Computed values

According to DFT (r2SCAN), MgSbF₆ (R3̄) has an EFG tensor eigenvalue V_zz for Mg of -0.144 ×10²¹ V/m², an EFG asymmetry parameter η at the Mg site of 0.03, a magnitude of the Mg quadrupole coupling constant of 0.691 MHz, a highest-frequency Mg NQR line of 0.207 MHz, an EFG tensor eigenvalue V_zz for Sb of -1.03 ×10²¹ V/m² and an EFG asymmetry parameter η at the Sb site of 0.02.
According to DFT (r2SCAN), Zn₄RhMg (F4̄3m) has an EFG tensor eigenvalue V_zz for Mg of 0.00 ×10²¹ V/m², an EFG tensor eigenvalue V_zz for Rh of 0.00 ×10²¹ V/m², an EFG tensor eigenvalue V_zz for Zn of -2.04 ×10²¹ V/m², an EFG asymmetry parameter η at the Zn site of 0.00, a magnitude of the Zn quadrupole coupling constant of 6.02 MHz and a highest-frequency Zn NQR line of 1.81 MHz.
At the DFT (r2SCAN) level, SrAuIn (P-6m2) shows an EFG tensor eigenvalue V_zz for Sr of -1.54 ×10²¹ V/m², an EFG asymmetry parameter η at the Sr site of 0.00, a magnitude of the Sr quadrupole coupling constant of 11.4 MHz, a highest-frequency Sr NQR line of 1.90 MHz, an EFG tensor eigenvalue V_zz for In of 16.9 ×10²¹ V/m² and an EFG asymmetry parameter η at the In site of 0.00.
At the DFT (r2SCAN) level, Ac3ScP2N6 (P-3m1) shows an EFG tensor eigenvalue V_zz for N of 2.41 ×10²¹ V/m², an EFG asymmetry parameter η at the N site of 0.42, a magnitude of the N quadrupole coupling constant of 1.19 MHz and a highest-frequency N NQR line of 1.02 MHz.